DFT results

Calculations on Si-H scission by OH⁻ (aq., Si(SiH3)(SnH3)(OH)-H cluster for SiGeSn) (3 further explicit waters, etchant at 1 mol/L, associative path) with ωB97M-V/SMD//B3LYP-D4 (remark: this method missed its lab check; in ωB97M-V/SMD it lies below a neighboring minimum, so is no barrier from that side) yield a Gibbs energy of the third transition state relative to the separated reactants (H transfer, 25 °C) of 17.3 kJ/mol. With PBE0-D3(BJ)/SMD//B3LYP-D4, we obtain for cleavage of the Si–O bond in Si(CH3)(OH)2-OH, a molecular model of low-k organosilicate glass, by the HF2⁻ ion in water (3 further explicit waters, etchant at 1 mol/L, associative path) (remark: this method missed its lab check) a Gibbs energy of the third transition state relative to the separated reactants (Si-O breaks, 25 °C) of 45.4 kJ/mol and a Gibbs energy of the product complex relative to the separated reactants (25 °C) of 2.1 kJ/mol. With r2SCAN-D4/SMD//B3LYP-D4, we obtain for the aqueous cleavage of the Si-N bond of Si(NH2)2(OH)-NHSiH3 (a cluster model of silicon nitride) by water (helped by NH4⁺) (3 further explicit waters, etchant at 1 mol/L, associative path) (remark: this method missed its lab check; in ωB97M-V/SMD it lies below a neighboring minimum, so is no barrier from that side) a Gibbs energy of the third transition state relative to the separated reactants (H transfer, 25 °C) of -13.2 kJ/mol. Calculations on the aqueous cleavage of the Ga-O bond of Ga(OH)2(H2O)-OIn(OH)2(H2O) (a cluster model of an oxide of In, Ga, Zn or Sn, such as IGZO or ITO) by HF with H3O⁺ (3 further explicit waters, etchant at 1 mol/L, its parts already together, a path on which the metal first binds the new group) with ωB97M-V/C-PCM//B3LYP-D4 (remark: this method missed its lab check; in ωB97M-V/SMD it lies below a neighboring minimum, so is no barrier from that side; includes the metal's uptake of water; the metal may hold too few waters; forms with a further bridge, which can be much lower, were left out) yield a Gibbs energy of the third transition state relative to the separated reactants (Ga-O breaks and H transfer, 25 °C) of -80.5 kJ/mol. With DLPNO-CCSD(T)/CBS//B3LYP-D4 plus ωB97M-V/SMD solvation, we obtain for the aqueous cleavage of the Si-N bond of Si(NH2)2F-NH2 (a cluster model of silicon nitride) by F⁻ (3 further explicit waters, etchant at 1 mol/L, associative path) (remark: this method missed its lab check) a Gibbs energy of the third transition state relative to the separated reactants (Si-F forms, 25 °C) of 79.3 kJ/mol, a Gibbs energy of the fourth intermediate relative to the separated reactants (adduct, 25 °C) of 38.7 kJ/mol, a Gibbs energy of the fourth transition state relative to the separated reactants (Si-N breaks, 25 °C) of 41.6 kJ/mol and a Gibbs energy of the product complex relative to the separated reactants (25 °C) of -27.7 kJ/mol. With LC-ωPBE-D3(BJ)/SMD//B3LYP-D4, we obtain for the aqueous cleavage of the B-N bond of B(OH)2-NHB(NH2)2 (a cluster model of boron nitride) by acid hydrolysis with H3O⁺ (3 further explicit waters, etchant at 1 mol/L, associative path) (remark: this method missed its lab check; in ωB97M-V/SMD it lies below a neighboring minimum, so is no barrier from that side) a Gibbs energy of the third transition state relative to the separated reactants (B-N breaks, 25 °C) of 13.5 kJ/mol. With r2SCAN-D4/SMD//B3LYP-D4, we obtain for Si–N bond cleavage by F⁻ in the silicon nitride cluster model Si(OH)3-NH2 in aqueous solution (2 further explicit waters, etchant at 1 mol/L, associative path) (remark: this method missed its lab check; in ωB97M-V/SMD it lies below a neighboring minimum, so is no barrier from that side) a Gibbs energy of the third transition state relative to the separated reactants (H transfer, 25 °C) of 4.3 kJ/mol. With LC-ωPBE-D3(BJ)/SMD//B3LYP-D4, we obtain for the aqueous cleavage of the B-N bond of B(OH)2-NHBH2 (a cluster model of boron nitride) by HF2⁻ (3 further explicit waters, etchant at 1 mol/L, associative path) (remark: this method missed its lab check; in ωB97M-V/SMD it lies below a neighboring minimum, so is no barrier from that side) a Gibbs energy of the third transition state relative to the separated reactants (B-N breaks, 25 °C) of 63.9 kJ/mol. With ωB97M-V/C-PCM//B3LYP-D4, we obtain for the wet-etch step in which aqueous OH⁻ breaks the Si-H bond of the silicon model cluster SiH(SiH3)2-H (3 further explicit waters, etchant at 1 mol/L, associative path) (remark: this method missed its lab check; in ωB97M-V/SMD it lies below a neighboring minimum, so is no barrier from that side) a Gibbs energy of the third transition state relative to the separated reactants (H transfer, 25 °C) of 55.7 kJ/mol. With ωB97M-V/SMD//B3LYP-D4, we obtain for SiO2 etching in water (cluster Si(OH)F2-OSiH3, Si-O bond broken by 2 HF) (3 further explicit waters, etchant at 1 mol/L, its parts already together, associative path) (remark: this method missed its lab check; in ωB97M-V/SMD it lies below a neighboring minimum, so is no barrier from that side) a Gibbs energy of the third transition state relative to the separated reactants (4 H transfers, 25 °C) of 28.3 kJ/mol and a Gibbs energy of the fifth transition state relative to the separated reactants (H transfer, 25 °C) of -3.3 kJ/mol. With ωB97M-V/C-PCM//B3LYP-D4, we obtain for the aqueous cleavage of the Si-C bond of Si(OH)3-CH2SiH3 (a cluster model of SiC or SiCO) by HF with H3O⁺ (3 further explicit waters, etchant at 1 mol/L, its parts already together, dissociative path) (remark: this method missed its lab check; no saddle was found, so a constrained structure stands in for it; in ωB97M-V/SMD it lies below a neighboring minimum, so is no barrier from that side) a Gibbs energy of the third transition state relative to the separated reactants (Si-F forms and 2 H transfers, 25 °C) of 104.6 kJ/mol. Calculations on the aqueous cleavage of the B-O bond of BF2-OSi(OH)3 (a cluster model of borosilicate glass) by acid hydrolysis with H3O⁺ (3 further explicit waters, etchant at 1 mol/L, associative path) with ωB97M-V/SMD//B3LYP-D4 (remark: this method missed its lab check; no saddle was found, so a constrained structure stands in for it; probably too high, as the hydronium must stay beside the bond) yield a Gibbs energy of the third transition state relative to the separated reactants (B-O breaks and H transfer, 25 °C) of 45.6 kJ/mol.